| formula | symmetry | theory | result |
|---|---|---|---|
| PbMgSSe | P4/mmm, No. 123 | PET-OMat-S (machine-learned potential) | average volume per atom 24.8 Å³/atom |
| Na2Ti4Cr2O13 | C2/m, No. 12 | PBE+U | a-axis lattice constant 15.11 Å; lattice parameter b 3.758 Å; c-axis lattice parameter 9.214 Å; cell angle beta (conventional cell) 99.60 degrees |